DFT results

a-Te0.42As0.31Ge0.27 by r2SCAN+rVV10 (remark: a learned potential made the glass; its conductivities tend to be high) → Cahill–Pohl κ_min at room temperature 0.29 W m-1 K-1, high-temperature amorphous limit of thermal conductivity (Cahill–Pohl) 0.30 W m-1 K-1, longitudinal wave velocity 2.49 km/s, shear wave velocity 1.36 km/s
amorphous silicon-carbon-nitrogen (46 at.% Si, 20 at.% C and 34 at.% N, ρ = 2.736 g/cm³) by r2SCAN+rVV10 (remark: a learned potential made the glass; the glass is under strong stress) → Cahill–Pohl κ_min at room temperature 1.5 W m-1 K-1, high-temperature amorphous limit of thermal conductivity (Cahill–Pohl) 2.3 W m-1 K-1, longitudinal wave velocity 9.89 km/s, shear wave velocity 6.21 km/s
a-Ge0.48Te0.37S0.15 by r2SCAN+rVV10 (remark: a learned potential made the glass; its conductivities tend to be high) → Cahill–Pohl κ_min at room temperature 0.34 W m-1 K-1, high-temperature amorphous limit of thermal conductivity (Cahill–Pohl) 0.35 W m-1 K-1, longitudinal wave velocity 2.77 km/s, shear wave velocity 1.53 km/s
a-Al0.56Zr0.26Hf0.18O1.72 by r2SCAN+rVV10 (remark: a learned potential made the glass) → Cahill–Pohl κ_min at room temperature 1.2 W m-1 K-1, high-temperature amorphous limit of thermal conductivity (Cahill–Pohl) 1.4 W m-1 K-1, longitudinal wave velocity 6.13 km/s, shear wave velocity 3.25 km/s
amorphous As20Te80 by r2SCAN+rVV10 (remark: a learned potential made the glass; its conductivities tend to be high) → Cahill–Pohl κ_min at room temperature 0.23 W m-1 K-1, high-temperature amorphous limit of thermal conductivity (Cahill–Pohl) 0.23 W m-1 K-1, longitudinal wave velocity 2.18 km/s, shear wave velocity 1.14 km/s
amorphous silicon aluminum yttrium oxynitride (Si0.54Al0.24Y0.22O1.64N0.086) by r2SCAN+rVV10 (remark: a learned potential made the glass) → Cahill–Pohl κ_min at room temperature 1.1 W m-1 K-1, high-temperature amorphous limit of thermal conductivity (Cahill–Pohl) 1.3 W m-1 K-1, longitudinal wave velocity 5.95 km/s, shear wave velocity 3.33 km/s
amorphous As27Ge21Si18Se34 by r2SCAN+rVV10 (remark: a learned potential made the glass; its conductivities tend to be high) → Cahill–Pohl κ_min at room temperature 0.40 W m-1 K-1, high-temperature amorphous limit of thermal conductivity (Cahill–Pohl) 0.41 W m-1 K-1, longitudinal wave velocity 3.06 km/s, shear wave velocity 1.73 km/s
amorphous antimony-tellurium-selenium (20 at.% Sb, 20 at.% Te and 60 at.% Se) by r2SCAN+rVV10 (remark: a learned potential made the glass; its conductivities tend to be high) → Cahill–Pohl κ_min at room temperature 0.26 W m-1 K-1, high-temperature amorphous limit of thermal conductivity (Cahill–Pohl) 0.26 W m-1 K-1, longitudinal wave velocity 2.22 km/s, shear wave velocity 1.19 km/s
amorphous aluminum silicon oxynitride (Al0.72Si0.28O0.82N0.547) by r2SCAN+rVV10 (remark: a learned potential made the glass) → Cahill–Pohl κ_min at room temperature 1.5 W m-1 K-1, high-temperature amorphous limit of thermal conductivity (Cahill–Pohl) 2.1 W m-1 K-1, longitudinal wave velocity 8.82 km/s, shear wave velocity 4.93 km/s
amorphous hafnium zirconium oxide (Hf0.53Zr0.47O2) by r2SCAN+rVV10 (remark: a learned potential made the glass) → Cahill–Pohl κ_min at room temperature 0.98 W m-1 K-1, high-temperature amorphous limit of thermal conductivity (Cahill–Pohl) 1.1 W m-1 K-1, longitudinal wave velocity 5.27 km/s, shear wave velocity 2.67 km/s
a-Si0.68P0.17Al0.15O2.01 by r2SCAN+rVV10 (remark: a learned potential made the glass; the cells have voids) → Cahill–Pohl κ_min at room temperature 1.0 W m-1 K-1, high-temperature amorphous limit of thermal conductivity (Cahill–Pohl) 1.2 W m-1 K-1, longitudinal wave velocity 5.55 km/s, shear wave velocity 3.43 km/s
a-Se0.38Te0.27Ge0.24Sn0.11 by r2SCAN+rVV10 (remark: a learned potential made the glass; its conductivities tend to be high) → Cahill–Pohl κ_min at room temperature 0.27 W m-1 K-1, high-temperature amorphous limit of thermal conductivity (Cahill–Pohl) 0.28 W m-1 K-1, longitudinal wave velocity 2.36 km/s, shear wave velocity 1.27 km/s
a-Bi0.58Nb0.35Ti0.07O1.88 by r2SCAN+rVV10 (remark: a learned potential made the glass) → Cahill–Pohl κ_min at room temperature 0.60 W m-1 K-1, high-temperature amorphous limit of thermal conductivity (Cahill–Pohl) 0.62 W m-1 K-1, longitudinal wave velocity 3.33 km/s, shear wave velocity 1.79 km/s
amorphous Si65Mg35 oxynitride with 56% N by r2SCAN+rVV10 (remark: a learned potential made the glass) → Cahill–Pohl κ_min at room temperature 1.4 W m-1 K-1, high-temperature amorphous limit of thermal conductivity (Cahill–Pohl) 2.0 W m-1 K-1, longitudinal wave velocity 8.46 km/s, shear wave velocity 4.82 km/s
a-Ti0.38Nb0.29Si0.17Al0.16O2.06 by r2SCAN+rVV10 (remark: a learned potential made the glass) → Cahill–Pohl κ_min at room temperature 1.1 W m-1 K-1, high-temperature amorphous limit of thermal conductivity (Cahill–Pohl) 1.2 W m-1 K-1, longitudinal wave velocity 5.71 km/s, shear wave velocity 3.12 km/s
amorphous silicon magnesium zirconium yttrium oxynitride (Si0.59Mg0.28Zr0.08Y0.05O1.34N0.237) by r2SCAN+rVV10 (remark: a learned potential made the glass) → Cahill–Pohl κ_min at room temperature 1.2 W m-1 K-1, high-temperature amorphous limit of thermal conductivity (Cahill–Pohl) 1.5 W m-1 K-1, longitudinal wave velocity 6.67 km/s, shear wave velocity 3.73 km/s
amorphous Hf59Al34Ti7 oxide by r2SCAN+rVV10 (remark: a learned potential made the glass) → Cahill–Pohl κ_min at room temperature 1.0 W m-1 K-1, high-temperature amorphous limit of thermal conductivity (Cahill–Pohl) 1.2 W m-1 K-1, longitudinal wave velocity 5.31 km/s, shear wave velocity 2.76 km/s
a-Zn0.53Sn0.38Ga0.09O1.42 by r2SCAN+rVV10 (remark: a learned potential made the glass) → Cahill–Pohl κ_min at room temperature 0.96 W m-1 K-1, high-temperature amorphous limit of thermal conductivity (Cahill–Pohl) 1.1 W m-1 K-1, longitudinal wave velocity 5.17 km/s, shear wave velocity 2.61 km/s
a-Zn0.8Mg0.11Ga0.09Ox by r2SCAN+rVV10 (remark: a learned potential made the glass) → Cahill–Pohl κ_min at room temperature 0.97 W m-1 K-1, high-temperature amorphous limit of thermal conductivity (Cahill–Pohl) 1.1 W m-1 K-1, longitudinal wave velocity 5.30 km/s, shear wave velocity 2.59 km/s
amorphous Sn38In36Ga26 oxide by r2SCAN+rVV10 (remark: a learned potential made the glass) → Cahill–Pohl κ_min at room temperature 0.94 W m-1 K-1, high-temperature amorphous limit of thermal conductivity (Cahill–Pohl) 1.1 W m-1 K-1, longitudinal wave velocity 5.11 km/s, shear wave velocity 2.61 km/s
amorphous Al62Lu38 oxide by r2SCAN+rVV10 (remark: a learned potential made the glass) → Cahill–Pohl κ_min at room temperature 1.0 W m-1 K-1, high-temperature amorphous limit of thermal conductivity (Cahill–Pohl) 1.2 W m-1 K-1, longitudinal wave velocity 5.33 km/s, shear wave velocity 2.85 km/s
amorphous B39H35N26 at 1.960 g/cm³ by r2SCAN+rVV10 (remark: a learned potential made the glass) → Cahill–Pohl κ_min at room temperature 1.9 W m-1 K-1, high-temperature amorphous limit of thermal conductivity (Cahill–Pohl) 3.2 W m-1 K-1, longitudinal wave velocity 9.73 km/s, shear wave velocity 5.46 km/s
a-TiSiOx (Ti:Si = 61:39) by r2SCAN+rVV10 (remark: a learned potential made the glass) → Cahill–Pohl κ_min at room temperature 1.0 W m-1 K-1, high-temperature amorphous limit of thermal conductivity (Cahill–Pohl) 1.2 W m-1 K-1, longitudinal wave velocity 5.65 km/s, shear wave velocity 3.09 km/s
a-Te0.55Si0.45 by r2SCAN+rVV10 (remark: a learned potential made the glass; its conductivities tend to be high) → Cahill–Pohl κ_min at room temperature 0.30 W m-1 K-1, high-temperature amorphous limit of thermal conductivity (Cahill–Pohl) 0.31 W m-1 K-1, longitudinal wave velocity 2.65 km/s, shear wave velocity 1.50 km/s